Within r2SCAN+rVV10, RbScGeCl6 (P312) ((10-10) biaxial strain, ε_∥ = -2.25%, ε_⊥ = 0) is found to have a calculated bandgap energy of 3.30 eV.
Within DFT (LDA), Ti3B2 (titanium boride) (P4/mbm) is found to have a formation energy of -0.64 eV per atom.
Within DFT-PBEsol, Ba3MoO6 (barium molybdenum oxide) (C2/m) ((001) biaxial strain, ε = -0.75%) (remark: without LO-TO splitting) is found to have a top zone-centre optical mode of 749 1/cm.
CsCl-type ruthenium monosilicide (+2.25% shear deformation between [110] and [001]) was studied in SCAN, where its mean density of states in a window of roughly ±0.2 eV centred on E_F equals 0.095 states/eV per atom, its total energy per atom referenced to zero strain equals 2.577 meV atom⁻¹ and its shear stress σ_s equals 2.456 GPa.
Within MS1, RbK2H2F (I4/mmm) ((001) biaxial strain, ε = -0.75%) is found to have a cell volume per atom of 22.9 Å³ per atom.
Within MACE-MPA-0 (machine-learned potential), Au3Li intermetallic (Pm-3m) is found to have a softest optical mode frequency at q = 0 (negative if unstable) of 74.32 1/cm.
Within DFT-PBEsol, MoAl5 (R-3c) is found to have a formation energy of -0.24 eV per atom.
MgZr2In intermetallic (Cmmm) was studied in DFT-PBEsol, where its mean density of states in a window of roughly ±0.4 eV centred on E_F equals 0.823 states/eV per atom.